DFT results

a-In–Ga–Zn–O with cation ratio In:Ga:Zn = 1:1:4, Zn atom (bonded to 4 O; 2.46 Å from the defect) at interstitial H (charge -1; as H on metal; nearest metals Zn at 1.6 Å, Zn at 2.0 Å, Zn at 2.5 Å, Zn at 2.7 Å and Zn at 3.1 Å) by DFT-r2SCAN (remark: such values missed their lab check; a learned potential made the glass; usually not the lowest form at this charge) => nuclear quadrupole coupling constant C_Q of ⁶⁷Zn 13.3 MHz, EFG asymmetry parameter η 0.78
amorphous InGaZnO4, Zn atom (bonded to 4 O; 3.66 Å from the defect) at an O vacancy holding one H (charge +1; as H on metal; the missing O was bonded to 2 Ga and 2 Zn; nearest metals Zn at 1.7 Å, Ga at 1.7 Å, Ga at 2.3 Å, Zn at 2.6 Å and Zn at 3.6 Å) by DFT-r2SCAN (remark: such values missed their lab check; a learned potential made the glass) => nuclear quadrupole coupling constant C_Q of ⁶⁷Zn 20.5 MHz, EFG asymmetry parameter η 0.48
non-crystalline In-Zn oxide of metal composition In:Zn = 1:3, Zn atom (bonded to 4 O; 3.72 Å from the defect) at an O vacancy holding one H (charge -1; as H on metal; the missing O was bonded to 4 Zn; nearest metals Zn at 1.3 Å, Zn at 1.7 Å, Zn at 1.7 Å, Zn at 2.8 Å and In at 3.3 Å) by HSE06 on r2SCAN geometries (remark: such values missed their lab check; a learned potential made the glass; it may ionize in a larger cell; metals trap two of the electrons, and in HSE06 such forms are almost never as stable as charge +1; includes a lasting rearrangement of the glass) => nuclear quadrupole coupling constant C_Q of ⁶⁷Zn -17.8 MHz
a-In–Ga–Zn–O with cation ratio In:Ga:Zn = 3:1:2, Zn atom (bonded to 4 O at 1.97 to 2.06 Å), defect-free, melt-quenched sample 5 by HSE06 on r2SCAN geometries (remark: such values missed their lab check; a learned potential made the glass; the sign means little, as η is near 1) => nuclear quadrupole coupling constant C_Q of ⁶⁷Zn 15.6 MHz
a-In–Ga–Zn–O with cation ratio In:Ga:Zn = 1:1:2, Zn atom (bonded to 4 O; 2.65 Å from the defect) at interstitial H (charge -1; as H on metal; nearest metals Zn at 1.7 Å, Zn at 1.7 Å, Zn at 2.7 Å, In at 2.9 Å and Zn at 3.0 Å) by HSE06 on r2SCAN geometries (remark: such values missed their lab check; a learned potential made the glass; usually not the lowest form at this charge) => nuclear quadrupole coupling constant C_Q of ⁶⁷Zn 24.9 MHz
amorphous In-Ga-Zn oxide (In:Ga:Zn = 5:1:6), Zn atom (bonded to 5 O; 3.42 Å from the defect) at an O vacancy (charge 0; the missing O was bonded to 2 In and 2 Zn; nearest metals Zn at 2.1 Å, In at 2.3 Å, Zn at 2.3 Å, In at 2.5 Å and Zn at 2.9 Å) by DFT-r2SCAN (remark: such values missed their lab check; a learned potential made the glass; it may ionize in a larger cell) => nuclear quadrupole coupling constant C_Q of ⁶⁷Zn -18.0 MHz, EFG asymmetry parameter η 0.27
amorphous In-Ga-Zn oxide (In:Ga:Zn = 5:1:3), Zn atom (bonded to 4 O; 3.66 Å from the defect) at an O vacancy (charge 0; the missing O was bonded to 3 In and 1 Ga; nearest metals In at 2.0 Å, In at 2.1 Å, In at 2.3 Å, Ga at 2.6 Å and In at 3.5 Å) by LAK on r2SCAN geometries (remark: such values missed their lab check; a learned potential made the glass; it may ionize in a larger cell) => nuclear quadrupole coupling constant C_Q of ⁶⁷Zn -22.1 MHz
a-In–Ga–Zn–O with cation ratio In:Ga:Zn = 1:3:6, Zn atom (bonded to 4 O at 1.93 to 1.99 Å), defect-free, melt-quenched sample 2 by LAK on r2SCAN geometries (remark: such values missed their lab check; a learned potential made the glass) => nuclear quadrupole coupling constant C_Q of ⁶⁷Zn 17.3 MHz
a-In–Ga–Zn–O with cation ratio In:Ga:Zn = 4:2:3, Zn atom (bonded to 4 O; 3.79 Å from the defect) at interstitial H (charge -1; as H on metal; nearest metals Zn at 1.6 Å, In at 2.1 Å, In at 2.9 Å, In at 3.0 Å and In at 3.1 Å) by HSE06 on r2SCAN geometries (remark: such values missed their lab check; a learned potential made the glass; usually not the lowest form at this charge) => nuclear quadrupole coupling constant C_Q of ⁶⁷Zn -20.5 MHz
non-crystalline Ga-Zn oxide of metal composition Ga:Zn = 2:1, Zn atom (bonded to 4 O; 3.06 Å from the defect) (the higher in coupling of 2 such) at an O vacancy holding one H (charge -1; as H on metal; the missing O was bonded to 2 Ga and 1 Zn; nearest metals Ga at 1.4 Å, Zn at 1.5 Å, Ga at 2.1 Å, Zn at 3.1 Å and Ga at 3.3 Å) by DFT-r2SCAN (remark: such values missed their lab check; a learned potential made the glass; metals trap two of the electrons, and in HSE06 such forms are almost never as stable as charge +1; the sign means little, as η is near 1) => nuclear quadrupole coupling constant C_Q of ⁶⁷Zn 25.5 MHz, EFG asymmetry parameter η 0.92
amorphous Ga-Zn oxide (Ga:Zn = 5:1), Zn atom (bonded to 4 O; 2.90 Å from the defect) at interstitial H (charge -1; as a hydroxyl; nearest metals Ga at 2.4 Å, Ga at 2.4 Å, Zn at 2.9 Å, Ga at 2.9 Å and Ga at 3.3 Å) by DFT-r2SCAN (remark: such values missed their lab check; a learned potential made the glass; metals trap two of the electrons, and in HSE06 such forms are almost never as stable as charge +1; the sign means little, as η is near 1) => nuclear quadrupole coupling constant C_Q of ⁶⁷Zn 7.8 MHz, EFG asymmetry parameter η 0.97
non-crystalline Ga-Zn oxide of metal composition Ga:Zn = 1:2, Zn atom (bonded to 5 O; 3.85 Å from the defect) at an O vacancy holding two H (charge +2; as one H on metal and a hydroxyl; the missing O was bonded to 1 Ga and 3 Zn; nearest metals Ga at 1.9 Å, Zn at 1.9 Å, Zn at 2.1 Å, Zn at 2.8 Å and Zn at 3.3 Å) by LAK on r2SCAN geometries (remark: such values missed their lab check; a learned potential made the glass) => nuclear quadrupole coupling constant C_Q of ⁶⁷Zn -23.9 MHz
non-crystalline In-Zn oxide of metal composition In:Zn = 1:5, Zn atom (bonded to 4 O at 1.89 to 1.98 Å), defect-free, melt-quenched sample 1 by r2SCAN with semicore states (remark: such values missed their lab check; a learned potential made the glass) => nuclear quadrupole coupling constant C_Q of ⁶⁷Zn -13.7 MHz
a-In–Ga–Zn–O with cation ratio In:Ga:Zn = 1:4:1, Zn atom (bonded to 5 O at 1.95 to 2.33 Å), defect-free, melt-quenched sample 2 by DFT-r2SCAN (remark: such values missed their lab check; a learned potential made the glass) => nuclear quadrupole coupling constant C_Q of ⁶⁷Zn -15.4 MHz, EFG asymmetry parameter η 0.62
amorphous In-Zn oxide (In:Zn = 1:2), Zn atom (bonded to 4 O; 3.79 Å from the defect) at interstitial H (charge -1; as H on metal; nearest metals Zn at 1.7 Å, Zn at 1.7 Å, Zn at 1.8 Å, Zn at 2.8 Å and In at 3.2 Å) by LAK on r2SCAN geometries (remark: such values missed their lab check; a learned potential made the glass; it may ionize in a larger cell; usually not the lowest form at this charge; the sign means little, as η is near 1) => nuclear quadrupole coupling constant C_Q of ⁶⁷Zn 19.8 MHz
a-In–Ga–Zn–O with cation ratio In:Ga:Zn = 2:1:2, Zn atom (bonded to 4 O at 1.93 to 2.08 Å), defect-free, melt-quenched sample 3 by HSE06 on r2SCAN geometries (remark: such values missed their lab check; a learned potential made the glass; the sign means little, as η is near 1) => nuclear quadrupole coupling constant C_Q of ⁶⁷Zn -26.9 MHz